Simulation summary

r²SCAN+D3(BJ)-ATM gives NaLa2TaS3O3 in Pc (remark: doubtful: it includes the strain energy of another functional's geometry) an enthalpy of mixing ΔH$_{mix}$ from the P21/c end members NaLa$_{2}$TaO$_{6}$ and NaLa$_{2}$TaS$_{6}$ of 43.02 meV/atom.